Q: What does CCSD(T)//ωB97X-D3(BJ) give for the gas-phase abstraction pathway from SiBr4 + CH3 to SiBr3 + CH3Br (remark: the same calculation in ωB97M-V missed its lab check on activation energies; its basis overbinds saddles with such heavy atoms, so the barrier is probably too low)?
A: The ΔH‡(298 K) relative to separated reactants on the doublet surface is 88.1 kJ mol⁻¹.

Q: What does ωB97M(2)//PBE0-D3(BJ) give for the gas-phase reaction MoO2(acac)2 + H2 → MoO2H(acac) + Hacac (acac: acetylacetonato) (remark: not checked against measurements)?
A: The one-step activation enthalpy at 298 K relative to the separated reactants is 150.0 kJ mol⁻¹.

Q: What does optB88-vdW//PBE0-D3(BJ) give for the gas-phase reaction CH2C(OH)CHCO → CH2CCCO + H2O (remark: the same calculation in ωB97M-V missed its lab check on main-group barriers)?
A: The ΔH‡_298 (single step) is 233.4 kJ mol⁻¹.

Task: estimate the PBE0-D3(BJ) result for the gas-phase reaction Si(NEtMe)(OMe)3 → Si(NHMe)(OMe)3 + C2H4 (remark: not checked against measurements).
Answer: ΔH^‡(298 K), single step 282.4 kJ mol⁻¹ and one-step activation entropy at 298 K and 1 bar -8 J/(mol K)

Q: What does CCSD(T)//PBE0-D3(BJ) give for the gas-phase reaction BMe2(OMe) → BHMe2 + HCHO (remark: not checked against measurements)?
A: The ΔH^‡(298 K), single step is 249.0 kJ mol⁻¹.

Q: What does rev-vdW-DF2//PBE0-D3(BJ) give for the gas-phase reaction CH2F2 → CHF + HF (remark: the same calculation in ωB97M-V missed its lab check on main-group barriers; the saddle lies below the separated products)?
A: The ΔH‡_298 (single step) is 294.3 kJ mol⁻¹.

Q: What does ωB97M-V//ωB97X-D3(BJ) give for the gas-phase oxygen atom transfer reaction MoO2F2 + CO → MoOF2 + CO2 (remark: this method missed its lab check on activation energies)?
A: The activation enthalpy at 298 K relative to the separated reactants on the singlet surface is 122.1 kJ mol⁻¹.

Q: What does ωB97M-V//PBE0-D3(BJ) give for the gas-phase reaction SiEt4 + HF → SiEt3F + C2H6 (remark: not checked against measurements; the barrier from the reactants' complex may be much higher)?
A: The one-step activation enthalpy at 298 K relative to the separated reactants is 143.5 kJ mol⁻¹, the GTS − ΣG(separated reactants) at 298 K and 1 bar, one step is 186 kJ mol⁻¹, the GTS − ΣG(separated reactants) at 500 K and 1 bar, one step is 214 kJ mol⁻¹ and the GTS − ΣG(separated reactants) at 700 K and 1 bar, one step is 242 kJ mol⁻¹.

Task: estimate the PBE0-D3(BJ) result for the gas-phase reaction MoO(OtBu)4 → MoO(OH)(OtBu)3 + Me2C=CH2 (remark: not checked against measurements).
Answer: ΔH^‡(298 K), single step 177.6 kJ mol⁻¹ and one-step activation entropy at 298 K and 1 bar 15 J/(mol K)

Q: What does r2SCAN-D4//ωB97X-D3(BJ) give for the gas-phase reaction HfCpCl3 + C6H5OH → Hf(OC6H5)CpCl2 + HCl (second reactant: a molecular model of a phenolic hydroxyl; surface modeled: an oxidised carbon mask, or a resist) (remark: not checked against measurements)?
A: The activation enthalpy at 298 K relative to the separated reactants on the singlet surface is 14.5 kJ mol⁻¹.

Q: What does ωB97M-V//ωB97X-D3(BJ) give for the gas-phase reaction CH3CH2OH + Si(NH2)4 → NH3 + Si(NH2)3(OCH2CH3) (second reactant: a molecular model of an amino group; surface modeled: silicon nitride) (remark: not checked against measurements)?
A: The activation enthalpy at 298 K relative to the separated reactants on the singlet surface is 63.2 kJ mol⁻¹.

Q: What does PW6B95-D3(BJ)//ωB97X-D3(BJ) give for the protonolysis reaction Al(CH3)2Cl(g) + CH3OH(g) → Al(CH3O)(CH3)Cl(g) + CH4(g) (remark: the same calculation in ωB97M-V missed its lab check on activation energies)?
A: The activation enthalpy at 298 K relative to the separated reactants on the singlet surface is -21.8 kJ mol⁻¹.

Q: What does ωB97M-V//ωB97X-D3(BJ) give for the gas-phase reaction Ru(C2H5)Cp(CO) + SiH(OSiH3)3 → RuH(Si(OSiH3)3)(C2H5)Cp(CO) (second reactant: a molecular model of a hydride; surface modeled: silica) (remark: not checked against measurements)?
A: The activation enthalpy at 298 K relative to the separated reactants on the singlet surface is 34.9 kJ mol⁻¹.

Q: What does RPBE//PBE0-D3(BJ) give for the gas-phase reaction cyclo[C(CH3)(SiI3)CHCHCHCH] → cyclo[C(CH2)CHCHCHCH] + SiHI3 (remark: the same calculation in ωB97M-V missed its lab check on main-group barriers)?
A: The ΔH‡_298 (single step) is 274.9 kJ mol⁻¹.

Task: estimate the PBE0-D3(BJ)//ωB97X-D3(BJ) result for the gas-phase silylation Ga(C2H5)3 + SiH4 → Ga(C2H5)2(SiH3) + C2H6 (remark: not checked against measurements).
Answer: activation enthalpy at 298 K relative to the separated reactants on the singlet surface 108.4 kJ mol⁻¹

Task: estimate the ωB97M-V//PBE0-D3(BJ) in PySCF result for the gas-phase reaction SiH2Br2 → SiBr2 + H2 (remark: this method missed its lab check on main-group barriers).
Answer: ΔH‡_298 (single step) 289.5 kJ mol⁻¹